DFT results

ωB97M(2)//PBE0-D3(BJ) gives the gas-phase reaction NbEt5 + H2O → NbEt4(OH) + C2H6 (remark: not checked against measurements; the barrier from the reactants' complex may be much higher) an activation enthalpy at 298 K (one step, from separated reactants) of 21.4 kJ/mol. HSE06 on r2SCAN geometries predicts that an In atom (bonded to 5 O; 2.92 Å from the defect) at an O vacancy (charge 0; the missing O was bonded to 3 In and 1 Zn; nearest metals Zn at 1.6 Å, In at 1.9 Å, In at 2.5 Å, In at 2.9 Å and In at 3.1 Å) in amorphous 3:1:2 indium-gallium-zinc oxide (remark: such values missed their lab check, which had only other elements; a learned potential made the glass; it may ionize in a larger cell) has a quadrupole coupling C_Q of ¹¹⁵In of 294 MHz. LAK + Landauer transport predicts that F_i at the Σ5 (210)[001] STGB in NiAl (CsCl type) (solute coverage of 2.73 nm⁻²) (remark: the same calculation in r2SCAN missed its lab check on pure metals' clean boundaries; the solute changed the boundary's structure; may not be converged) has a specific resistance added to the clean boundary's of 0.422 fΩ m², a specific resistance of 1.27 fΩ m², a mean electron reflection probability of 56.3 % and a Landauer conductance per area of 0.4423 ×10¹⁵ S/m². PBE0-D3(BJ)//ωB97X-D3(BJ) predicts that the reactant complex of the gas-phase reaction HfCl4 + Si(CH3)(OSiH3)3 → Hf(CH3)Cl3 + SiCl(OSiH3)3 (singlet; second reactant: a molecular model of a methyl; surface modeled: a low-k organosilicate) (remark: not checked against measurements) has an enthalpy at 298 K relative to the separated reactants of -49.4 kJ/mol. LDA predicts that a bilayer of WSSe (Se-W-S from the bottom) on MoSSe (Se-Mo-S from the bottom) in AbA CaC stacking (stacking listed bottom to top, anions in uppercase, layers strained to a common in-plane lattice constant) (remark: not checked against measurements) has a calculated band gap of 0.88 eV. r2SCAN+rVV10 gives polar Pca2₁ ZrO2 with cation-site fractions of 12.5% Al and 12.5% Ta (zero external stress, one special quasi-random Zr24Al4Ta4O64 cell, domain-wall-free switching with interchange of the spacer and polar layers) a mean travel of the anions relative to the cations of 0.386 Å and an effective charge of an anion over its travel of -1.93 e. B2GP-PLYP-D3(BJ)//ωB97X-D3(BJ) predicts that the capture of a free electron by vapor-phase Ru(C6H6)(C4H6) with dissociation to Ru(C4H6)⁻ + C6H6 (ligand: butadiene) (remark: not checked against measurements) has a thermochemical threshold energy at 0 K of 3.10 eV. scalar-relativistic r2SCAN predicts that the In + Lu system (two neutral atoms in free space) (most stable electronic state found) has a highest occupied orbital energy (0.4 Å apart) of -4.17 eV, a highest occupied orbital energy (0.45 Å apart) of -4.35 eV, a highest occupied orbital energy (0.5 Å apart) of -3.42 eV, a highest occupied orbital energy (0.6 Å apart) of -3.75 eV, a highest occupied orbital energy (0.7 Å apart) of -4.29 eV and a highest occupied orbital energy (0.8 Å apart) of -4.14 eV. HSE06 ΔSCF on r2SCAN+rVV10 geometries gives a C atom (in CH3; bonded to 3 H, and to Al of the surface) of reacted SiMe3F (split into C2H6FSi (on Al and O) and CH3 (on Al)) on bare, unpassivated (0001) surface of the α polymorph of Al2O3 (adsorbate coverage of 0.73 per nm²) (remark: its lab check passed, but had no case like this; other products may be lower) a core-level C 1s binding energy (from the vacuum level of the adsorbate-free surface, calibrated to one measured line) of 288.24 eV. transition-state theory with Eckart tunneling on PW6B95-D3(BJ)//ωB97X-D3(BJ) gives the gas-phase reaction SiCl3(CH2CH2CH3) + cyclo[CH2SiH2CH2SiH2] → SiCl2(CH2CH2CH3)(CH2SiH2CH2SiH2Cl) (second reactant: a molecular model of a carbosilane ring of two Si; surface modeled: a low-k organosilicate) (remark: not checked against measurements) a log10 of the rate constant in cm³ molecule⁻¹ s⁻¹ (100 °C, high-pressure limit) of -38.9, a log10 of the rate constant in cm³ molecule⁻¹ s⁻¹ (200 °C, high-pressure limit) of -34.1, a log10 of the rate constant in cm³ molecule⁻¹ s⁻¹ (300 °C, high-pressure limit) of -30.9 and a log10 of the rate constant in cm³ molecule⁻¹ s⁻¹ (400 °C, high-pressure limit) of -28.6. r2SCAN + SOC + Boltzmann transport with a constant mean free path predicts that BaIr2B2 (No. 139) (r2SCAN-optimized geometry) (remark: the same calculation in r2SCAN missed its lab check) has an apparent carrier density from the size of the mean Hall coefficient at 295 K of 4.20 ×10²² cm⁻³ and a Hall mobility at 295 K per nm of mean free path of 0.521 cm²/(V s). B2GP-PLYP-D3(BJ)//ωB97X-D3(BJ) gives the gas-phase dissociative ionization e⁻ + CF2=C=CF2 → C3F3 + F⁺ + 2 e⁻ (parent molecule: tetrafluoroallene) (remark: this method's mean absolute error is over its lab check's limit) a thermochemical threshold energy at 0 K of 22.41 eV. HSE06 predicts that Pd on Sn's site in rutile SnO2 (P42/mnm) has an emission width at 300 K (electron capture at charge +1) of 0.60 eV. HSE06-D3(BJ) on r2SCAN+rVV10 geometries gives monolayer GaS on a polar monolayer of α-In2Se3 (2×2 on √3×√3 cells, rotated by 30°, the polar layer strained to fit, the polar layer's dipole away from GaS, which lies on its sixfold side) (remark: not checked against measurements) an electrostatic potential step (vacuum above minus below) of -1.253 V. transition-state theory on r2SCAN+rVV10 gives HfCl4 adsorbed on a full inhibitor layer of 1-hexyne (bound by BuCCH → C6H9* + ½ H2; 6.3 per nm²), less one molecule per cell, on bare Ru(0001) (1.57 nm² cell, gas at 10 Pa) (remark: not checked against measurements; with estimated vibrations) a log10 of the equilibrium fractional coverage by the intact molecule, ignoring reactions (250 °C) of -9.8. ωB97M-V//ωB97X-D3(BJ) predicts that the gas-phase dissociative electron attachment e⁻ + Se(CF3)Cl → Se(CF3) + Cl⁻ (remark: not checked against measurements) has a thermochemical threshold energy at 0 K of -1.00 eV. r2SCAN on r2SCAN+rVV10 geometries predicts that a surface O atom (bonded to 3 La, and to Mo of the adsorbate; 0.1 Å below the adsorbate-free surface's top heavy atom) beside the adsorbed product of the step MoO2Cl2 → MoO2Cl* + Cl* on bare hexagonal La2O3(0001) (coverage 0.83 per nm²) (remark: the product may have lower forms) has a Bader charge of O (ground state) of -1.33 e. PBEsol on HSE06 geometries gives a monovacancy paired with a substitutional Zn atom in c-Si (net charge -1, electron spin 1/2, roughly Cs local symmetry) a net spin on all the Si atoms of 0.98 electrons and a net spin on all the Zn atoms of 0.02 electrons. HSE06 ΔSCF on r2SCAN geometries gives amorphous In-Ga oxide (In:Ga = 3:1) (defect-free, quenched sample 4) (remark: such values missed their lab check; a learned potential made the glass) a change in the mean binding-energy difference O 1s less In 3d (relative to crystalline In2O3) of -0.04 eV and a change in the mean binding-energy difference O 1s less Ga 2p (relative to crystalline β-Ga2O3) of -0.33 eV. LC-ωPBE-D3(BJ)/SMD//B3LYP-D4 gives the aqueous cleavage of the Si-Cl bond of Si(OSiH3)3-Cl (a cluster model of SiO2 with leftover Cl) by HF (3 further explicit waters, etchant at 1 mol/L, an alternative to the lowest path found, associative path) (remark: this method missed its lab check) a Gibbs energy barrier at 25 °C (largest rise from the reactants or any minimum reached first) of 56.1 kJ/mol. HSE06 on r2SCAN+rVV10 geometries gives HfO2 with the monoclinic P21/c structure, Y acceptors on 12.5% of the cation sublattice, O-site vacancies (3.12%) providing charge compensation (relaxed lattice parameters and positions (zero stress), one Hf28Y4O62 SQS, no configurational averaging) (remark: not checked against measurements) a highest filled level relative to the polar Pca21 phase's (aligned at the anions) of -0.01 eV and a lowest empty level relative to the polar Pca21 phase's (aligned at the anions) of -0.14 eV. HSE06 gives H interstitial in an amorphous Ga-Zn mixed oxide (Ga:Zn = 2:1 by moles of metal) (mean across samples, E_F at CBM, reservoir ½H2) (remark: a learned potential made the glass; not checked against measurements) a formation energy at the most stable site (charge +1) of -0.34 eV and a formation energy at the most stable site (charge -1, counting only the hydride at -1) of 0.05 eV. optB88-vdW//rev-vdW-DF2 gives CHOH* dissociation to COH* + H* at the (211) surface of iridium (remark: not checked against measurements) a reaction energy (each species adsorbed separately) of -0.49 eV. HSE06 gives H at an interstitial site paired with a Ge vacancy in argutite (GeO2) (charge -2, spin 1/2, about Cs symmetry, nucleus: O with 2 Ge at 1.91 to 1.92 Å, with the most spin) an isotropic ¹⁷O hyperfine coupling a of -51.3 MHz, an axial ¹⁷O hyperfine coupling b (A∥ = a + 2b) of -133 MHz, a quadrupole coupling eQVzz/h of ¹⁷O of -13.4 MHz, a field-gradient asymmetry η of 0.85, a net spin on the atom (in its Voronoi cell) of 0.892 electrons and a net s spin on the atom (in its PAW sphere) of 0.013 electrons.